Calculated properties

We ran PBE on triclinic ordered MgSn0.5Si0.25Ge0.25N2 (P1, triclinic) (remark: doubtful: it includes the strain energy of another functional's geometry) and found that its enthalpy of mixing ΔH_mix from the Pc end members Mg2SnGeN4 and Mg2SnSiN4 is 0.126 meV per atom.